{"compound": "one Mo atom on free-standing pristine monolayer 1H-MoS2", "system": "where it lands, in a periodic sheet of 81 atoms", "method": "HSE06+rVV10 on r2SCAN+rVV10 geometries", "highest filled level relative to the vacuum (on the atom's side) [eV]": -4.98, "lowest empty level relative to the vacuum (on the atom's side) [eV]": -3.90}